Simulation summary

[LDA] Hf3C2N (space group Immm): density of states within about 0.4 eV of the Fermi level = 0.182 states/eV per atom
[PBE] InGaCuO4 (space group R3m), neutral O vacancy (next to 1 Ga), 28-atom supercell (remark: doubtful): density of states within about 0.4 eV of the Fermi level = 0.330 states/eV per atom, spin polarisation near the Fermi level = -33.48 %
[PBE+D3(BJ)] TiVS4 (space group P-3m1), neutral Ti vacancy, 24-atom supercell at -2.4% (0001) epitaxial strain: density of states within about 0.4 eV of the Fermi level = 0.623 states/eV per atom
[BLYP] ZrTiN2 (space group R-3m): density of states within about 0.4 eV of the Fermi level = 0.414 states/eV per atom
[PBEsol] Mg3Ru2 (space group P4132): density of states within about 0.4 eV of the Fermi level = 0.507 states/eV per atom
[PBE] Sn3Ge3Si2 (space group P3m1): density of states within about 0.4 eV of the Fermi level = 0.087 states/eV per atom
[r²SCAN] WTi5C6 (space group P-1), Cl substituting for C (next to 4 Ti and 2 W), 1-in-18 replacement: density of states within about 0.4 eV of the Fermi level = 0.250 states/eV per atom
[PBEsol] HfNbGe4 (space group F222): density of states within about 0.4 eV of the Fermi level = 0.302 states/eV per atom
[r²SCAN+D3(BJ)] NbWSSe3 (space group P3m1), Ta substituting for W, 1-in-4 replacement (remark: doubtful): density of states within about 0.4 eV of the Fermi level = 0.452 states/eV per atom
[PBE] Zr2Ti2GaAl3 (space group P2/m): density of states within about 0.4 eV of the Fermi level = 0.799 states/eV per atom, energy of mixing from Ti4GaAl3 and Zr4GaAl3 in the Pmmm structure = 34.51 meV/atom
[PBEsol] Ba3SrBiSb (space group Imm2): density of states within about 0.4 eV of the Fermi level = 0.557 states/eV per atom, energy of mixing from Ba4BiSb and Sr4BiSb in the I4mm structure = -6.767 meV/atom
[PBEsol] W2C (space group Pbcn), neutral C vacancy, 24-atom supercell: density of states within about 0.4 eV of the Fermi level = 0.480 states/eV per atom
[r²SCAN] Nb2CN (space group Pm): density of states within about 0.4 eV of the Fermi level = 0.340 states/eV per atom
[r²SCAN] Co3PtGeSi3 (space group R3), Ga substituting for Co, 8.33% Ga: density of states within about 0.4 eV of the Fermi level = 0.420 states/eV per atom
[PBE] AgCuAl2 (space group P4mm), Au substituting for Ag, 1-in-8 replacement: density of states within about 0.4 eV of the Fermi level = 0.391 states/eV per atom
[PBE] SrAl3Ga (space group I-4m2): density of states within about 0.4 eV of the Fermi level = 0.261 states/eV per atom, energy of mixing from SrAl4 and SrGa4 in the I4/mmm structure = 11.48 meV/atom
[PBE] WSiC2 (space group P3m1), Sc substituting for W (site 1 of 3), 8.33% Sc-doped: density of states within about 0.4 eV of the Fermi level = 0.348 states/eV per atom
[PBEsol] Pd6Si2Ge (space group P-6): density of states within about 0.4 eV of the Fermi level = 0.222 states/eV per atom, shear modulus (Hill average) = 52.48 GPa, Young's modulus (Hill average) = 144.1 GPa, highest zone-centre vibration of the computed cell = 370.6 cm⁻¹, energy of mixing from Pd2Si and Pd2Ge in the P-62m structure = -13.75 meV/atom
[PBEsol] HfMoCo4 (space group F-43m), neutral Co-on-Mo antisite, 24-atom cell: density of states within about 0.4 eV of the Fermi level = 1.564 states/eV per atom, spin polarisation near the Fermi level = -15.92 %, net spin moment of the cell = 10.04 μB, largest spin moment on one atom = 1.461 μB
[PBE+D3(BJ)] ZrPtS2Se2 (space group P-3m1), Sb substituting for Se (next to 3 Zr), 1-in-16 replacement: density of states within about 0.4 eV of the Fermi level = 0.180 states/eV per atom
[PBEsol] NbRu2Al (space group Fm-3m), Zn substituting for Al, 1-in-8 replacement: density of states within about 0.4 eV of the Fermi level = 0.271 states/eV per atom
[r²SCAN] ScZrGa2Ge2 (space group C2), Hf substituting for Sc, 1-in-6 replacement: density of states within about 0.4 eV of the Fermi level = 0.397 states/eV per atom
[rev-vdW-DF2] TiMoSe2Te2 (space group P3m1), Br substituting for Te (next to 3 Ti), 1-in-8 replacement: density of states within about 0.4 eV of the Fermi level = 0.462 states/eV per atom
[PBE+D3(BJ)] Pt3TeSe5 (space group P3m1), P substituting for Se (site 2 of 5), 1 in 20: density of states within about 0.4 eV of the Fermi level = 0.291 states/eV per atom